Simulation summary

- Nb4ZnC2As (space group P-6m2, #187): DFT (r2SCAN) interband ε2 (3 eV) 18, interband ε2 (5 eV) 9.6
- Cs2CeO3 (space group Cmc2_1, #36): DFT (r2SCAN) nearest neighbours (Ce–O) 2.03 Å, nearest neighbours (Cs–O) 2.98 Å